- Li3AsF6 (space group Fmm2): r2SCAN meta-GGA enthalpy of formation -2.76 eV per atom
- Rb3Co4F12 (space group P4/mmm): r2SCAN meta-GGA enthalpy of formation -2.50 eV per atom